First-principles data

Compound & Symmetry & Functional & Remark & Net moment [μB per atom] \\
\hline
ZnZr$_4$N$_5$ & Pmm2, no. 25 & r2SCAN-L & - & 0.0 \\
CeHfN2 & R-3m & r²SCAN & the magnetic order is undecided & 0.0 \\
TiTe$_5$ & Cmcm, no. 63 & r2SCAN+D4 & - & 0.0 \\
InAsO$_4$ (indium(III) arsenate) & Pnma, no. 62 & r2SCAN+rVV10 & - & 0.0 \\
Ca$_4$ZrN$_4$ & P$\bar{4}$3m, no. 215 & r2SCANh & - & 0.0 \\
BeS (beryllium sulphide) & R3m, no. 160 & HSE06+D3 & - & 0.0 \\
Ba3Ni17Ga10 & P-3m1 & r²SCAN & - & 0.0 \\
LaSbS$_3$ & Pnma, no. 62 & r²SCAN & - & 0.0 \\
TiSnF$_6$ & R$\bar{3}$, no. 148 & r²SCAN & - & 0.0 \\
Ni$_3$In$_2$Sn & P$\bar{6}$m2, no. 187 & r²SCAN & - & 0.0 \\
Pb$_2$Zr$_4$N$_3$ & P$\bar{3}$m1, no. 164 & r²SCAN & - & 0.0 \\
Re$_4$Te$_3$S$_5$ & R3m, no. 160 & r2SCAN+rVV10 & - & 0.0 \\
Ga$_3$AsS$_3$ & P222$_1$, no. 17 & r2SCAN+rVV10 & - & 0.0 \\
NaCa5Nb6O19 & P21 & r²SCAN & - & 0.0 \\
InAl$_3$Sb$_4$ & I$\bar{4}$2m, no. 121 & r²SCAN & - & 0.0 \\
BaMg$_2$I$_6$ & P$\bar{3}$1m, no. 162 & r²SCAN & - & 0.0 \\